Task: estimate the r2SCAN+rVV10//rev-vdW-DF2 result for the reaction Mo(CH2CHCH2)Cp(CO)2* → Mo(CH2CCH2)Cp(CO)2* + H* on Mo(321) precovered with 10.8 H per nm² (1.67 nm² cell) (remark: the same calculation in rev-vdW-DF2 missed its lab check on clean surfaces' barriers; the barrier may be too low, as DFT didn't follow the whole path; the clean surface was searched harder than the layer).
Answer: ΔΔE_TS (covered − clean, each vs. gas phase) 2.23 eV

Task: estimate the optB88-vdW//rev-vdW-DF2 result for N2H4* dissociation to NH2NH* and H* on the Ir(211) surface with 1.6 preadsorbed EtCp ligands per nm² (surface cell area 1.82 nm²) (remark: the same calculation in rev-vdW-DF2 missed its lab check on clean surfaces' barriers; the clean surface's cell may differ in width).
Answer: ΔΔE_TS (covered − clean, each vs. gas phase) 0.33 eV

Task: estimate the rev-vdW-DF2 result for the reaction Ru(CH2CHCH2)2(cod)* → Ru(CH2CHCH2)(CH2CCH2)(cod)* + H* on Ru(0001) precovered with 7.5 O per nm² (1.59 nm² cell, cod: 1,5-cyclooctadiene) (remark: this method missed its lab check on clean surfaces' barriers; it binds differently on the clean surface).
Answer: ΔΔE_TS (covered − clean, each vs. gas phase) 0.59 eV

Q: What does r2SCAN+rVV10//rev-vdW-DF2 give for the reaction AlH3(N(CH3)3)* → AlH2(N(CH3)3)* + H* on Al/Ni-terminated NiAl(110) precovered with 2.4 dmap per nm² (1.64 nm² cell, dmap: 1-dimethylamino-2-propoxide) (remark: the same calculation in rev-vdW-DF2 missed its lab check on clean surfaces' barriers; the layer has a lower arrangement that the search missed; the clean surface's cell may differ in width)?
A: The ΔΔE_TS (covered − clean, each vs. gas phase) is 0.29 eV.

Q: What does optB88-vdW//rev-vdW-DF2 give for the reaction SiH3N(CH3)2* → N(CH3)2* + SiH3* on Si-terminated tetragonal MoSi2(112) precovered with 8.1 CO per nm² (1.24 nm² cell) (remark: the same calculation in rev-vdW-DF2 missed its lab check on clean surfaces' barriers; the layer has a lower arrangement that the search missed; the surface itself rearranges; counts from the reactant's rearranged layer; the top may be too high, as its layer is in a higher form than the reactant's; may include a further rebuilding of the surface; it binds differently on the clean surface)?
A: The ΔΔE_TS (covered − clean, each vs. gas phase) is 3.03 eV.

Q: What does optB88-vdW//rev-vdW-DF2 give for the reaction Ni(iPr-amd)2* → Ni(iPr-amd)* + iPr-amd* on Ni/Si-terminated NiSi(111) precovered with 1.3 N(CH3)2 per nm² (1.54 nm² cell, iPr-amd: N,N'-diisopropylacetamidinate) (remark: the same calculation in rev-vdW-DF2 missed its lab check on clean surfaces' barriers; the surface itself rearranges; the layer rearranges into a higher form than its reference, and a lower one may exist; the clean surface was searched harder than the layer; DFT didn't follow the whole path; the clean surface's value is doubtful)?
A: The ΔΔE_TS (covered − clean, each vs. gas phase) is 0.39 eV.

Task: estimate the optB88-vdW//rev-vdW-DF2 result for the step Rh(acac)(CO)2* → Rh(CO)2* + acac* on an Rh(211) slab carrying 7.3 preadsorbed CO per nm² (1.78 nm² cell, acac: acetylacetonate) (remark: the same calculation in rev-vdW-DF2 missed its lab check on clean surfaces' barriers; it binds differently on the clean surface).
Answer: ΔΔE_TS (covered − clean, each vs. gas phase) 1.98 eV

Q: What does RPBE//rev-vdW-DF2 give for SiH3CH3* → CH3* + SiH3* on I-precovered, Si-terminated NbSi2(10-12) (5.2 I/nm²) (surface cell area 1.53 nm²) (remark: the surface itself rearranges; the layer rearranges into a higher form than its reference, and a lower one may exist; a lower path, on which other bonds change too, may exist; the clean surface was searched harder than the layer; it binds differently on the clean surface)?
A: The ΔΔE_TS (covered − clean, each vs. gas phase) is 1.32 eV.